At the r2SCAN+D3(BJ)-ATM level, Al₆PAs₅ (C222) shows an electron effective mass m* of 0.31 mₑ. According to OFR2, ordered Sc₀.₈Ga₀.₂N (Immm) has an electron effective mass m* of 0.30 mₑ. According to r²SCAN, ScBr₂I (Cmcm) has an electron effective mass m* of 0.95 mₑ. According to GGA-PBEsol, Ba₃SSe₂ (P3̄m1) has an electron effective mass m* of 0.41 mₑ. At the WC level, Mg₂Zn₃S₄Se (Imm2) shows an electron effective mass m* of 0.18 mₑ. According to WC, BaCaLaNbO₆ (I4̄) (remark: doubtful) has an electron effective mass m* of 1.75 mₑ. At the r2SCAN+rVV10 level, Cd₂TiO₄ (C2/m) shows an electron effective mass m* of 0.40 mₑ. According to GGA-PBEsol, NaAsTe2 (R3m) has an electron effective mass m* of 0.11 mₑ. At the GGA-PBEsol level, MgCd4Te2Se3 (P1) shows an electron effective mass m* of 0.08 mₑ. At the r²SCAN level, Th₄N₄ClF₃ (Cm) (remark: doubtful) shows an electron effective mass m* of 0.73 mₑ. At the vdW-DF2 level, GaAl₅PAs₅ (P3m1) shows an electron effective mass m* of 0.12 mₑ. At the GGA-PBEsol level, MgPb₄TeS₃Se (Cm) shows an electron effective mass m* of 0.21 mₑ. At the GGA-PBEsol level, Zn₅S₂SeTe₂ (R3m) shows an electron effective mass m* of 0.10 mₑ. According to GGA-PBEsol, Cd2Mg2SeS3 (C2) has an electron effective mass m* of 0.19 mₑ. According to GGA-PBEsol, GaAlB₂N₄ (R3m) has an electron effective mass m* of 0.41 mₑ. At the HSE level, ScAlO₃ (R3c) shows an electron effective mass m* of 2.51 mₑ. At the TASK level, Mg₆HfO₈ (Fm3̄m) shows an electron effective mass m* of 1.55 mₑ. At the LDA+U level, BaSrFeTaO₆ (F4̄3m) (remark: not the ground state) shows an electron effective mass m* of 0.61 mₑ. At the TASK level, CsMgSb (P4/nmm) shows an electron effective mass m* of 0.34 mₑ. According to GGA-PBEsol, Li2AlH5 (P4/mmm) has an electron effective mass m* of 0.66 mₑ. According to DFT-LDA, KNaCa₂Br₆ (R3) has an electron effective mass m* of 0.34 mₑ. At the SG4 level, In₂GaAlP₃Sb (Cm) (remark: doubtful: the gap is so narrow that the bands may be inverted) shows an electron effective mass m* of 0.09 mₑ. At the SCAN level, Cs₂SN₂ (R3̄m) shows an electron effective mass m* of 1.07 mₑ. According to vdW-DF2, ZnPSe₃ (R3̄) has an electron effective mass m* of 0.14 mₑ.